When a lone molybdenum adatom on a pseudomorphic Zn monolayer film on Cu(100) is calculated with transition-state theory on RPBE with r2SCAN+rVV10's prefactor (remark: not checked against measurements; the adatom is metastable, as it's lower once it enters or rearranges the surface; the adatom is partly embedded, or the surface buckles under it; the added element's arrangement is assumed), the rate per path of hopping in the easiest direction (25 °C) is 620000 s⁻¹, the rate per path of hopping in the easiest direction (100 °C) is 1.3e+07 s⁻¹, the rate per path of hopping in the easiest direction (250 °C) is 4.1e+08 s⁻¹ and the rate per path of hopping in the easiest direction (400 °C) is 2.7e+09 s⁻¹.

When a single molybdenum adatom on Ru(0001) whose surface layer is a quarter Ga is calculated with transition-state theory on RPBE with PBEsol's prefactor (remark: not checked against measurements; the added element's arrangement is assumed), the rate per path of hopping in the easiest direction (25 °C) is 6.7e-08 s⁻¹, the rate per path of hopping in the easiest direction (100 °C) is 0.00061 s⁻¹, the rate per path of hopping in the easiest direction (250 °C) is 20 s⁻¹ and the rate per path of hopping in the easiest direction (400 °C) is 6200 s⁻¹.

When a single ruthenium adatom on Co(0001) whose surface layer is a quarter Cu is calculated with transition-state theory on r2SCAN+rVV10 with RPBE's prefactor (remark: not checked against measurements; the added element's arrangement is assumed), the rate per path of hopping in the easiest direction (25 °C) is 49 s⁻¹, the rate per path of hopping in the easiest direction (100 °C) is 6500 s⁻¹, the rate per path of hopping in the easiest direction (250 °C) is 1.7e+06 s⁻¹ and the rate per path of hopping in the easiest direction (400 °C) is 3.8e+07 s⁻¹.

When a single Ru adatom on W(110) with Ni in a quarter of its top layer is calculated with transition-state theory on RPBE with r2SCAN+rVV10's prefactor (remark: not checked against measurements; the added element's arrangement is assumed), the rate per path of hopping in the easiest direction (25 °C) is 0.0013 s⁻¹, the rate per path of hopping in the easiest direction (100 °C) is 1.5 s⁻¹, the rate per path of hopping in the easiest direction (250 °C) is 4600 s⁻¹ and the rate per path of hopping in the easiest direction (400 °C) is 400000 s⁻¹.